DFT results

formula	symmetry	case	theory	remark	result
Ru	P63/mmc, No. 194	freestanding (0001) thin film (t = 0.85 nm), 4-atomic-layer-thick film	PBEsol on rescaled r2SCAN geometries	this method missed its lab check on elements' work functions	electron work function 5.15 eV
clean Rh(111)	-	N atom (in H3N2; bonded to H and N, and to 2 Rh of the surface) of the adsorbed product of the step N2H4 → NHNH2* + H* (N2H4 dissociates at a bond to H), areal coverage of 1.01 per square nanometer	PBEsol ΔSCF on r2SCAN+rVV10 geometries	the product may have lower forms	EB(N 1s) (EF = 0, calibrated to one experimental line) 399.45 eV
two-atom system of uncharged Be and Ge in free space	-	zero of energy at infinitely separated atoms, lowest electronic state obtained	scalar-relativistic CCSD(T)	not checked against measurements	interatomic potential energy U(r) at r = 0.35 Å 736.9 eV; interatomic potential energy U(r) at r = 0.4 Å 537.9 eV; interatomic potential energy U(r) at r = 0.45 Å 399.8 eV; interatomic potential energy U(r) at r = 0.5 Å 298.4 eV; interatomic potential energy U(r) at r = 0.6 Å 168.6 eV; interatomic potential energy U(r) at r = 0.7 Å 99.64 eV
product complex of the gas-phase silylation Mo(CH2CHCH2)Cp(CO)2 + Si2H6 → Mo(SiH3)Cp(CO)2 + SiH3CH2CHCH2	-	in the singlet electronic state	PW6B95-D3(BJ)//ωB97X-D3(BJ)	not checked against measurements	relative enthalpy at 298 K (vs. separated reactants) -38.9 kJ/mol
initially bare α-quartz SiO2(0001), closed by siloxane bridges, after adsorbing 0.7 HCl per nm²	-	1.44 nm² cell	r2SCAN+rVV10	a rebuilt layer, which a real surface needn't reach	mean net atomic charge (Bader) before modification, surface O that gains 1 added H neighbours -1.68 e; mean Bader charge of surface O bonded to 1 added H, after modification -1.50 e; starting mean length of the surviving O–Si back bonds at surface O to which 1 added H will be bonded 1.623 Å; average length of the unbroken O–Si back bonds after surface modification, for surface O atoms with 1 added H attached 1.600 Å
the gas-phase reaction Al(N(CH3)2)2(acac) → Al(N(CH3)2)(CH3N)(acac) + CH3	-	acac: acetylacetonate	a collision-limit estimate on ωB97M-V//PBE0-D3(BJ) with Lindemann falloff	not checked against measurements	log₁₀ kub (s⁻¹), upper bound at T = 300 °C and p(N2) = 100 Pa -13.1
a-InGaZnO4 model prepared by cooling at 3 K/ps	-	Ga atom (bonded to 4 O; 2.34 Å from the defect) at interstitial H (charge +1; as a hydroxyl; nearest metals Ga at 2.3 Å, In at 2.5 Å, In at 2.8 Å, In at 3.1 Å and Zn at 3.2 Å)	HSE06 on r2SCAN geometries	such values missed their lab check; a learned potential made the glass	gallium-71 quadrupolar coupling C_Q 16.7 MHz
free-standing (111) slab of polar orthorhombic (Pca21) Hf0.5Zr0.5O2 with 5 cation layers	-	polar axis: c, ordering: alternate Hf and Zr planes, cell area: 45 Å², adsorbed per face: 2 H2O/cell, positive-to-negative face transfer: 1 H⁺/cell	r2SCAN+rVV10	not checked against measurements	longitudinal surface stress along the 7.14 Å edge of the surface cell (negative if compressive) 2.45 N/m; diagonal component of the surface stress tensor perpendicular to the 7.14 Å lattice vector (tension taken as positive) 1.40 N/m; abs. shear surface stress (along the 7.14 Å cell axis) 0.49 N/m
antipolar Pbca phase of HfO2 with uncompensated oxygen vacancies at 1.56% of the oxygen sites	-	Hf32O63 supercell in its lowest-energy orientation, clamped to the +2% biaxially strained (001) plane of the polar phase	HSE06 on r2SCAN+rVV10 geometries	not checked against measurements	theoretical energy band gap (counting any defect levels) 2.65 eV
cubic diamond (C)	-	Fe interstitial, charge state -1, 1 unpaired electron, free-carrier scattering neglected, defect concentration 1 × 10²⁰ cm⁻³	PBEsol (partly with r2SCAN force constants) + T-matrix and Boltzmann transport	the same calculation in r2SCAN missed its lab check on dopants that give free carriers; leaves out scattering by the defect's spin or reorientation; rough, as its spin state depends on the k-points; sensitive to a small gap between the defect's levels	phonon thermal conductivity at 300 K including only the defect's force-constant perturbation and not its mass 341 W/(m K)
O vacancy with added Cl near the amorphous Al2O3/amorphous InGaZnO4 interface	-	2.0 Å from interface 1 on the amorphous Al2O3 side	HISS	one site in one model; not checked against measurements	energy required to remove the Cl atom to a free neutral atom at fixed defect charge +1 4.26 eV
amorphous Ga-Zn mixed oxide with a molar Ga-to-Zn ratio of 1:5	-	O atom (bonded to 4 Zn; 3.89 Å from the defect) at an O vacancy (charge 0; the missing O was bonded to 4 Zn; nearest metals Zn at 1.5 Å, Zn at 1.6 Å, Zn at 2.3 Å, Zn at 2.4 Å and Zn at 3.6 Å)	HSE06 on r2SCAN geometries	such values missed their lab check; a learned potential made the glass	¹⁷O quadrupolar coupling constant C_Q 2.01 MHz
reaction Si2H3(g) + e⁻ → SiH2Si⁻(g) + H(g)	-	parent molecule: disilenyl radical	CCSD(T)//ωB97X-D3(BJ)	not checked against measurements	0 K thermochemical limit for the reaction 0.87 eV
Si(100)-p(2×2) (clean, buckled dimers)	-	band of the N-C stretch of CH2 bonded to C and N (mixed with the N-C stretch of CH3 bonded to N; the higher in wavenumber of 2 such; 2 modes per cell) at the reacting site after the step Hf(NEtMe)4 → Hf(NEtMe)3* + NEtMe*, 1.2 nm² per periodic cell	r2SCAN+rVV10	the product may have lower forms	harmonic vibrational frequency of the band's lowest mode 1171 1/cm; harmonic frequency ω of the band's highest-frequency mode 1189 1/cm; harmonic vibrational wavenumber for light polarised along the surface normal 1173 1/cm; band position (harmonic, electric vector parallel to the surface) 1189 1/cm
vapor-phase elimination of atomic F from RuH2F to give RuH2	-	-	CCSD(T)//ωB97X-D3(BJ)	not checked against measurements; a species has a lower, rearranged form	bond dissociation energy at 0 K 4.16 eV
BPSG with an atomic ratio B:P:Si = 3:2:14 (modeled as Si28B6P4O75)	-	one HF molecule, saddle point at the diffusion bottleneck in one simulation cell, ring of 8 Si + 2 B + 10 O, center 2.28 Å from the nearest unperturbed host atom, closest contact d(H–O) = 1.49 Å	r2SCAN+rVV10	the glass is a bond-switching model; for the intact gas, which may also react with the glass	molecular Bader charge -0.05 e; guest molecule bond length 0.965 Å; greatest distance moved by any atom of the glass 0.38 Å; deformation energy of the glass 0.36 eV
amorphous Ga2O3 with one O atom replaced by N	-	on a threefold-coordinated O site with Ga neighbors at 1.82, 1.87 and 2.16 Å in the pristine host	DD-PBE0	a learned potential made the glass; not checked against measurements, and a related check on crystals missed; a single hole may be bound too weakly; one site in one model	(+/0) thermodynamic transition level below the conduction band edge 2.05 eV; (0/-) thermodynamic transition level below the conduction band edge 2.24 eV; (+/0) thermodynamic transition level above the valence band edge 2.69 eV; (0/-) thermodynamic transition level above the valence band edge 2.49 eV
AlH2(NH3)(g) dissociating to AlH2(g) and NH3(g)	-	-	ωB97M-V//ωB97X-D3(BJ)	not checked against measurements	bond dissociation energy at 0 K 0.92 eV
AlF adlayer on the Mo(111) surface	-	slab cell with a surface area of 1.2 nm²	rev-vdW-DF2	at best metastable in rev-vdW-DF2	work function of the adsorbate-covered surface at 12.5 per nm² 5.12 eV; mean net charge per adsorbate from Bader analysis, coverage 12.5 per nm² 0.40 e
Si0.5Ge0.5(100)-(2×1), with one H on each dimer atom	-	reaction GeH4 → GeH3* + H* (opening one of the surface's Si-Ge bonds), 1.22 nm² cell	r2SCAN+rVV10	one random arrangement of the alloy	length of the new Ge-Ge bond in the product 2.42 Å; product-state length of the newly formed H–Si bond 1.49 Å
alpha-GeTe	R3m	interstitial N	r2SCAN+rVV10	-	N–Ge nearest-neighbour bond length for charge -1 1.92 Å; N–Ge nearest-neighbour bond length for charge -3 1.97 Å
gas-phase dissociation BCl2(OtBu) → BCl(OtBu) + Cl	-	-	PBE0-D3(BJ)//ωB97X-D3(BJ)	not checked against measurements	bond dissociation energy at 0 K 4.98 eV
Σ35 (513)[11-2] symmetric tilt grain boundary in rock-salt TiN	-	-	PBEsol + Landauer transport	the same calculation in r2SCAN missed its lab check on pure metals' clean boundaries	area-specific resistance 0.947 fΩ m²; mean electron reflectance 54.2 %; area-normalized Landauer conductance 0.5730 ×10¹⁵ S/m²
gaseous Al(N(CH3)2)3	-	10 Pa in 100 Pa of N2	ωB97M-V//PBE0-D3(BJ)	not checked against measurements	log10 of the fraction of formula units in monomeric form at equilibrium at 100 °C -7.1; log10 of the fraction of formula units in monomeric form at equilibrium at 200 °C -4.1; log10 of the fraction of formula units in monomeric form at equilibrium at 300 °C -2.1; log10 of the fraction of formula units in monomeric form at equilibrium at 400 °C -0.8
In4AsP3	P-43m, No. 215	Zn interstitial, atomically ordered alloy	HSE06	-	Zn–P nearest-neighbour bond length for charge +2 2.50 Å
beta-Si3N4	P63/m, No. 176	complex of a Si antisite on the N site and Si-site Ti, charge +3, Cs symmetry, local vibrational mode: the 4th highest of 4, mostly of atoms other than the defect's Si, in a phonon gap	r²SCAN	its lab check passed, but had no case like this; may lie within the host's longitudinal optical band	harmonic frequency 764 1/cm
monoclinic ZrO2	P21/c	W on Zr's site, net spin 0 μB at charge +2 and 1 μB at charge +1	HSE06	-	total mass-weighted distortion ΔQ (+2/+1) 1.42 amu^½ Å; largest single-atom relaxation between charge states +2 and +1 0.13 Å
4H-SiC	P63mc	Cr on Si's site, 4H polytype, charge -1, spin 3/2, on the quasi-cubic site of Si, about Cs symmetry	HSE06	-	spin population summed over all C atoms -0.05 electrons; spin population summed over all Cr atoms 2.84 electrons; spin population summed over all Si atoms 0.21 electrons
a regular Hf-O bond near the interface of amorphous HfO2 on amorphous InGa3Zn2O8	-	1.6 Å into the amorphous HfO2 from interface 2, total charge 0, reaction: Hf-O + HF → Hf-F + H-O	r²SCAN	one path at one site in one model; a doubtful saddle; no saddle lies above both ends; more than one step, with one saddle converged; not checked against measurements	reverse reaction barrier 1.11 eV
carbon-doped oxide (SiCOH) with one CH3 for every three Si (amorphous Si30C10O55H30 model)	-	one NO molecule, guest in the most stable position of one cell, its centre 2.65 Å from the nearest atom of the empty glass, nearest guest–host pair O–H at 2.68 Å	r2SCAN+rVV10	not checked against measurements; the glass is a bond-switching model; the search can miss sites where the gas takes an electron or reacts	ΔE_sol (free gas → dissolved state, negative if exothermic) -0.31 eV; ZPE correction to E_sol 0.02 eV
gas-phase reaction MoO2Cl2(NCMe) → MoO2Cl2 + MeCN	-	NCMe: acetonitrile	a collision-limit estimate on CCSD(T)//PBE0-D3(BJ)	not checked against measurements; at the collision or kT/h limit	log₁₀ of the upper-bound high-pressure-limit rate coefficient in s⁻¹ at 200 °C 13.0
the gas-phase dissociative electron attachment e⁻ + ZnHBr → ZnH⁻ + Br	-	-	ωB97M-V//ωB97X-D3(BJ)	not checked against measurements	0 K thermochemical limit for the reaction 3.19 eV